DFT results

## Ga<sub>3</sub>AlO<sub>6</sub> (Cm, monoclinic), +3.6% strain applied along the [100] axis
GGA-PBE results
remark: doubtful
hole conductivity effective mass (directional harmonic mean): 3.527 m₀

## CuAu-I GaAlAs<sub>2</sub>, +1.5% strain applied along the [100] axis
PBE+D3(BJ) results
hole conductivity effective mass (directional harmonic mean): 0.178 m₀